Compound  Symmetry  Case  lab value  Functional  Calculated E_g^dir [eV]
Na2SrO2  P-3m1  -  -  WC  2.716
CdLiNaO4Ti  I-4, #82  (001) in-plane biaxial strain of +3%, no out-of-plane cell relaxation  -  LMBJ  5.718
NaRhS2  R-3m, #166  -  -  HSE06  1.841
ZnGeO3  Amm2  +1.6% uniaxial strain along [010]  -  r²SCANh  3.005
AgI  Cmme  -  AgI (wurtzite, P63mc): band gap 2.8 eV (300 K)  DD-RSH-CAM  4.045
AlAs2Ga2P  P3m1, #156  (0001) biaxial strain, ε = +1.5%  -  RS-DDH  1.528
SrCu2S2  P-3m1  -  -  DD-RSH-CAM  2.766
S3SeTeZn5  Imm2, #44  -  -  DD-RSH-CAM  2.605